Calculated properties

crystal & symmetry & system & method & remark & result \\
\hline
isolated Mg(ads) at step B (triangular microfacet) of Au(111) & - & - & transition-state theory on r2SCAN+rVV10 & this method missed its lab check on barriers; only a scale, as the barrier is under 3 kT & terrace hopping rate per path at 250 °C 2e+11 s⁻¹; terrace hopping rate per path at 400 °C 3.3e+11 s⁻¹ \\
H at the Σ7 (321)[-111] STGB of bcc W & - & one impurity atom per 0.94 nm² & GGA-PBEsol & the same calculation in r2SCAN missed its lab check & solute trapping energy at the most stable trap site relative to an interstitial site in bulk W, negative if trapped -1.02 eV \\
amorphous In-Ga-Zn-O (In:Ga:Zn = 5:1:6) & - & In atom (with a share of the trapped electrons; neighbours O at 2.10, 2.10 and 2.19 Å; nearest metal In at 3.02 Å; 1.81 Å from the defect) at an O vacancy (charge 0; the missing O was bonded to 2 In and 2 Zn; nearest metals In at 1.8 Å, In at 1.9 Å, Zn at 2.0 Å, Zn at 2.6 Å and Ga at 3.7 Å) & r2SCAN meta-GGA & not checked against measurements; a learned potential made the glass; with the core hole its sign may differ & In 1s binding energy shift in the initial-state approximation, relative to the In mean in the pristine film -0.09 eV; initial-state In 1s core-level binding energy shift relative to the same atom in the defect-free structure 0.00 eV \\
an O vacancy with 2 N in place of 2 O beside it near the interface of amorphous Al2O3 on amorphous In3GaZn2O8 & - & 0.4 Å into the amorphous In3GaZn2O8 from interface 1 & HISS & one site in one model; a lower structure may be missing; involves a charge at which two N have bonded as N2 or its anion; includes a wider rearrangement of the stack; an unsure charge correction; not checked against measurements & E_pass (N2 and O2 molecular references, < 0 if exothermic) at EF = E_midgap of amorphous In3GaZn2O8 6.28 eV \\
Mo(110) surface with θ_O = 0.5 ML in threefold hollow sites and (2×1) order & - & one impact of a neutral 50 eV Ar atom, incident along the normal, on a line that passes 0.97 Å from Mo 0.1 Å below the top and 1.70 Å from Mo at the top, slab at 0 K & r2SCAN molecular dynamics & one trajectory, not a mean & final Ek(remaining atoms) at t = 700 fs 7.05 eV; ΔE_pot(t_end = 700 fs) 7.29 eV; energy dissipated by the damping representing the surrounding solid by the end of the 700 fs run 30.39 eV \\
cubic Sc2O3 & Ia-3 & interstitial Mn, in the lowest form on its migration path & HSE06 hybrid DFT & a rival form or path lies close; not checked against measurements & relaxation volume of the defect with charge +3, electron chemical potential at the VBM 10.0 Å3; V_rel (q = +3, EF = CBM) 13.9 Å3 \\
reaction NiCp(NO)(g) + 5/2 [AlH(CH3)2]2(g) → NiAl(s) + AlCp(g) + 3 Al(CH3)3(g) + HCHO(g) + 3 H2(g) + 1/2 N2(g) & - & - & optB88-vdW//rev-vdW-DF2 & this method missed its lab check, putting depositions too far uphill & reaction energy without zero-point or thermal corrections 0.52 eV; Gibbs free energy change at 200 °C for gaseous reactants and products each at 1 bar -3.13 eV; Gibbs free energy change at 300 °C for gaseous reactants and products each at 1 bar -3.81 eV; Gibbs free energy change at 400 °C for gaseous reactants and products each at 1 bar -4.49 eV \\
tetragonal ordered In0.5Al0.5P & P-4m2, No. 115 & interstitial Mn atom (Mn_{i}), dopant-favourable growth limit, μ_Mn − μ_Mn(elemental) = -0.58 eV & r2SCAN with HSE06 band edges & a lower state may be missing; the defect may not keep this charge in a larger cell; an unsure finite-size correction; not checked against measurements & defect formation energy at the valence band maximum (q = +3) 0.47 eV \\
third transition state in the aqueous cleavage of the Sn-O bond of SnF3-OSi(OH)3 (a cluster model of a silicate of Sn) by HF with H3O⁺ & - & 3 further explicit waters, etchant at 1 mol/L, its parts already together, a path on which the metal first binds the new group; at this point: Sn-O breaks & ωB97M-V/SMD//B3LYP-D4 & - & Wiberg bond index (WBI) for the Sn-O bond to the departing group 0.10; intrinsic atomic orbital partial charge on the central tin atom 2.13 e; leaving-oxygen IAO charge -0.88 e \\
tetragonal TiAlN2 & I41/amd, No. 141 & interstitial P atom (P_{i}), energetically preferred kick-out site, P on the N site with the N atom pushed off-lattice, P coordinated by 3 Al, 3 Ti and 2 N, P2 molecule as P source & r2SCAN meta-GGA & not checked against measurements; the small cell strains the interstitial, raising its energy & E_sol (no ZPE) 6.69 eV; solution energy E_sol including zero-point energy 6.76 eV \\
cubic Ru & Fm-3m, No. 225 & tensile axis [100], superimposed isotropic tension held at 2 GPa, remaining stresses relaxed, with the hydrostatically expanded crystal as the stress and strain reference & r2SCAN meta-GGA & not checked against measurements; in r2SCAN an instability sets in before the peak & tensile σ_ideal (first true-stress peak) 48.0 GPa; engineering tensile strain at peak stress 22.5 % \\
rock-salt MgO & - & vacancy-Na pair (VMg–NaMg), charge +1, spin 2, about C2v symmetry, nucleus: Na with 6 O at 2.21 to 2.25 Å, part of the defect, 2.25 Å from the atom with the most spin & r2SCAN on HSE06 geometries & - & ²³Na quadrupolar coupling constant CQ -1.59 MHz; integrated spin magnetization in the atom's Voronoi volume -0.004 electrons \\